Calculated properties

crystal; space group; functional; volume [Å³/atom]
Zr3In2N2; P63/mmc; r²SCAN; 17